Simulation summary

We ran PET-OMat-S (machine-learned potential) on O6SSrZr (P312) (+2.4% shear strain between [11-20] and [0001]) and found that its strain energy Es is 0.874 meV per atom and its τ is 0.882 GPa.

When B3 zinc oxide (+2.25% shear strain between [001] and [110]) is calculated with PBEsol, the strain energy Es is 1.184 meV per atom and the τ is 1.434 GPa.